Sn₅AlNa [P2₁, no. 4] by r2SCAN+rVV10 -> highest principal lattice thermal conductivity (LTC) at room temperature from an r2SCAN phonon BTE calculation 1.44 W/m·K
Ni₄TiH [P4/m, no. 83] by r2SCAN -> K0 214 GPa
In₃Mg₂Li [P4/mmm, no. 123] by PBEsol -> magnetization M 0.00 μB/atom
GaCrVSc [F-43m, no. 216] by r2SCAN -> magnetization M 0.18 μB/atom